Computed values

crystal	space group	system	theory	remark	result
Si2CGe	Cm	-	PBE	-	atomic volume 14.9 Å³/atom
VTiSi2	Cmmm	-1.5% uniaxial strain parallel to [001]	LDA	-	near-Fermi-level density of states (DOS, window half-width ≈ 0.2 eV) 0.620 states/eV per atom; average band velocity magnitude at E_F 3.337 10⁵ m/s; energy difference ΔE with respect to the unstrained lattice 1.567 meV/atom; σ_uniaxial (tensile > 0) -2.648 GPa
ordered In0.25Al0.75N	P3m1	pressurized to 6 GPa	PBEsol	without LO-TO splitting	top zone-centre optical mode 836 1/cm
ordered W0.4Mo0.6	C2/m	+2% [001] uniaxial strain, lateral dimensions fixed	LDA	-	near-Fermi-level density of states (DOS, window half-width ≈ 0.2 eV) 0.586 states/eV per atom